First-principles data

V_C near the interface of SiO₂ on polar 4H-SiC surfaces (interface model 3), in 4H-SiC, 1.2 Å from Si-face SiO₂/4H-SiC(0001) interface 1, site coordinated by 4 Si | TASK (remark: one site in one model; the defect moves or rebonds away from this site; the same calculation in HSE06 missed its lab check) | ε(+2/0) − E_VBM, 4H-SiC: 1.00 eV